First-principles data

With r2SCAN+rVV10, we obtain for the 180° domain wall on (100) in polar orthorhombic (Pca21) ZrO2 (with the tetragonal pattern reversed and the polar layers shifted by half a cell) a mean Zr bond length inside a domain of 2.160 Å, a d_mean(Zr) at the domain wall of 2.189 Å and a mean bond length of Zr at the moving wall's transition state of 2.193 Å.